Within DFT (r2SCAN), Nb4W3Mo4 in C2/m is found to have an unscreened intraband plasma energy of 7.01 eV, a minimum Drude plasma frequency over polarization directions of 6.74 eV, a lowest volume plasmon energy Ep of 10.86 eV, a localised surface plasmon Q factor (−ε1/ε2) for 633 nm light of 0.14, a total solar absorptance of an opaque surface of 33 % and a visible light transmission (VLT) through a 10 nm film of 17 %.
intermetallic CaThGa3 in Cmcm was studied in DFT (r2SCAN), where its unscreened intraband plasma energy equals 2.65 eV, its minimum Drude plasma frequency over polarization directions equals 1.36 eV, its lowest volume plasmon energy Ep equals 13.63 eV, its total solar absorptance of an opaque surface equals 46 %, its visible light transmission (VLT) through a 10 nm film equals 21 % and its spectral extent of optical hyperbolicity equals 0.01 eV.
Within DFT (r2SCAN), SrCuSn3 in I4mm is found to have an unscreened intraband plasma energy of 5.11 eV, a minimum Drude plasma frequency over polarization directions of 2.28 eV, a lowest volume plasmon energy Ep of 12.37 eV, a total solar absorptance of an opaque surface of 37 %, a visible light transmission (VLT) through a 10 nm film of 18 % and a spectral extent of optical hyperbolicity of 0.00 eV.
Within DFT (r2SCAN), AsPRu2Sr in I4mm is found to have an unscreened intraband plasma energy of 3.58 eV, a minimum Drude plasma frequency over polarization directions of 3.29 eV, a lowest volume plasmon energy Ep of 17.92 eV, a total solar absorptance of an opaque surface of 55 %, a visible light transmission (VLT) through a 10 nm film of 32 % and a spectral extent of optical hyperbolicity of 0.00 eV.
intermetallic BaCu5Au7 in Imm2 was studied in DFT (r2SCAN), where its unscreened intraband plasma energy equals 4.33 eV, its minimum Drude plasma frequency over polarization directions equals 3.67 eV, its localised surface plasmon Q factor (−ε1/ε2) for 633 nm light equals 0.68, its total solar absorptance of an opaque surface equals 32 %, its visible light transmission (VLT) through a 10 nm film equals 32 % and its spectral extent of optical hyperbolicity equals 0.00 eV.
the indium molybdenum selenide In2Mo15Se19 in R-3c was studied in DFT (r2SCAN), where its unscreened intraband plasma energy equals 0.94 eV, its minimum Drude plasma frequency over polarization directions equals 0.33 eV, its lowest volume plasmon energy Ep equals 21.01 eV, its total solar absorptance of an opaque surface equals 62 %, its visible light transmission (VLT) through a 10 nm film equals 33 % and its spectral extent of optical hyperbolicity equals 0.00 eV.
intermetallic CaRh2Al3 in Cmcm was studied in DFT (r2SCAN), where its unscreened intraband plasma energy equals 3.73 eV, its minimum Drude plasma frequency over polarization directions equals 3.18 eV, its lowest volume plasmon energy Ep equals 15.50 eV, its localised surface plasmon Q factor (−ε1/ε2) for 633 nm light equals 0.43, its total solar absorptance of an opaque surface equals 40 % and its visible light transmission (VLT) through a 10 nm film equals 41 %.
the strontium zinc gallium germanide Sr2Zn4Ga3Ge in P-4m2 was studied in DFT (r2SCAN), where its unscreened intraband plasma energy equals 5.45 eV, its minimum Drude plasma frequency over polarization directions equals 4.10 eV, its lowest volume plasmon energy Ep equals 12.45 eV, its localised surface plasmon Q factor (−ε1/ε2) for 633 nm light equals 0.10, its total solar absorptance of an opaque surface equals 36 % and its visible light transmission (VLT) through a 10 nm film equals 27 %.
Within DFT (r2SCAN), V2Ir9Pt in P4/mmm is found to have an unscreened intraband plasma energy of 5.17 eV, a minimum Drude plasma frequency over polarization directions of 3.85 eV, a localised surface plasmon Q factor (−ε1/ε2) for 633 nm light of 0.34, a total solar absorptance of an opaque surface of 26 %, a visible light transmission (VLT) through a 10 nm film of 8 % and a spectral extent of optical hyperbolicity of 0.00 eV.
Within DFT (r2SCAN), the calcium iridium palladium silicide Ca2Ir3PdSi4 in P-4m2 is found to have an unscreened intraband plasma energy of 4.00 eV, a minimum Drude plasma frequency over polarization directions of 2.47 eV, a lowest volume plasmon energy Ep of 18.51 eV, a localised surface plasmon Q factor (−ε1/ε2) for 633 nm light of 0.80, a total solar absorptance of an opaque surface of 35 % and a visible light transmission (VLT) through a 10 nm film of 36 %.
Within DFT (r2SCAN), the ruthenium rhodium zinc germanide RuRhZnGe in F-43m is found to have an unscreened intraband plasma energy of 6.19 eV, a lowest volume plasmon energy Ep of 19.71 eV, a total solar absorptance of an opaque surface of 44 %, a visible light transmission (VLT) through a 10 nm film of 25 % and an interband ε2 averaged over 800–2500 nm of 12.
Within DFT (r2SCAN), intermetallic SrCu12 in I4/mmm is found to have an unscreened intraband plasma energy of 5.35 eV, a minimum Drude plasma frequency over polarization directions of 4.65 eV, a lowest volume plasmon energy Ep of 7.73 eV, a localised surface plasmon Q factor (−ε1/ε2) for 633 nm light of 0.91, a total solar absorptance of an opaque surface of 27 % and a visible light transmission (VLT) through a 10 nm film of 34 %.